When Ta3VO10 (space group Pm, No. 6) (at 10 GPa) is calculated with r2SCAN, the electron effective mass is 2.15 electron masses.

When GeSi3O8 (space group P312, No. 149) is calculated with SCAN, the electron effective mass is 0.68 electron masses.

When SnHfO3 (space group R-3, No. 148) (+1.5% biaxial strain in the (0001) plane) is calculated with LDA, the electron effective mass is 0.97 electron masses.

When Mg4ZnCdO6 (space group Pm, No. 6) is calculated with r2SCAN, the electron effective mass is 0.32 electron masses.

We ran r2SCAN on In5Al3N8 (space group C2/m) (+1% biaxial strain in the (010) plane) and found that its electron effective mass is 0.16 electron masses.

We ran AM05 on cubic CsPbBr3 (space group Pm-3m) (+0.75% biaxial strain in the (001) plane) and found that its electron effective mass is 0.21 electron masses.

When Sn2S3Se (space group Ima2, No. 46) (+2% biaxial strain in the (001) plane) is calculated with PBEsol, the electron effective mass is 0.39 electron masses.

We ran PBEsol on GeZrO4 (space group R-3m, No. 166) (remark: doubtful: two programs disagree under PBEsol) and found that its electron effective mass is 0.57 electron masses.

When a sheet of GeSb2SeTe3 is calculated with LDA (remark: doubtful: the gap is so narrow that the bands may be inverted), the electron effective mass is 0.10 electron masses.

We ran AM05 on Lu4AlNbO10 (space group Cc, No. 9) (remark: doubtful) and found that its electron effective mass is 8.89 electron masses.

When CuAlMo2O8 (space group P2) is calculated with PBEsol (remark: doubtful), the electron effective mass is 1.45 electron masses.

When Ca2TiSiO6 (space group Fm-3m, No. 225) (+4.5% biaxial strain in the (001) plane, other dimensions held) is calculated with PBEsol, the electron effective mass is 1.14 electron masses.

When cubic boron arsenide (space group F-43m, No. 216) is calculated with PBE, the electron effective mass is 0.30 electron masses.

When Zn4S3Se (space group P3m1, No. 156) (+2% uniaxial strain along [11-20], other dimensions held) is calculated with PBEsol, the electron effective mass is 0.15 electron masses.

When RbCuO (space group I4/mmm, No. 139) is calculated with RPBE, the electron effective mass is 0.54 electron masses.

When Cd6ZnS7 (space group Cm, No. 8) is calculated with PBE, the electron effective mass is 0.13 electron masses.

We ran r2SCAN on PbCdSSe (space group Pmm2) and found that its electron effective mass is 0.45 electron masses.

We ran r2SCAN on MgCdW2O8 (space group P2, No. 3) (+3.6% uniaxial strain along [001], other dimensions held) (remark: doubtful) and found that its electron effective mass is 2.73 electron masses.

We ran r2SCAN on K2ClBr (space group R-3m) and found that its electron effective mass is 0.42 electron masses.

We ran r2SCAN on rhombohedral potassium niobate (remark: doubtful) and found that its electron effective mass is 0.78 electron masses.

We ran PBEsol on MoSeTe (space group P-6m2) and found that its electron effective mass is 0.71 electron masses.

When Li2AgAuPd2O4 (space group Pmm2, No. 25) is calculated with PBE (remark: doubtful: the gap is so narrow that the bands may be inverted), the electron effective mass is 0.77 electron masses.

We ran RPBE on CaPbZr2O6 (space group Amm2) (at 8 GPa) (remark: doubtful) and found that its electron effective mass is 0.86 electron masses.

We ran LAK on YLuAl2O6 (space group R3, No. 146) and found that its electron effective mass is 0.53 electron masses.

When Mg2SnSiP4 (space group I-4, No. 82) is calculated with PBEsol (remark: doubtful), the electron effective mass is 0.60 electron masses.

We ran PBEsol on CdMg2SeTe2 (space group P3m1, No. 156) and found that its electron effective mass is 0.13 electron masses.

When InAlN2 (space group Pm, No. 6) is calculated with PBE (remark: doubtful), the electron effective mass is 0.23 electron masses.

We ran PBE+D3(BJ) on CuSn3O4 (space group Fmm2, No. 42) (remark: doubtful) and found that its electron effective mass is 0.94 electron masses.

We ran AM05 on In4Ga2P3As3 (space group Cm, No. 8) (remark: doubtful: the gap is so narrow that the bands may be inverted) and found that its electron effective mass is 0.03 electron masses.

When GaSc4N5 (space group R-3m, No. 166) is calculated with PBEsol, the electron effective mass is 0.30 electron masses.

When Al2AsSb (space group R3m, No. 160) (-1.6% biaxial strain in the (0001) plane) is calculated with PBE+D3, the electron effective mass is 0.09 electron masses.

We ran vdW-DF-cx on alpha-PbO (space group P4/nmm) (+0.75% biaxial strain in the (001) plane) and found that its electron effective mass is 0.32 electron masses.